When La4Au6CuAgAl8 (I-42m) is calculated with r2SCAN meta-GGA, the computed band gap is 0.00 eV.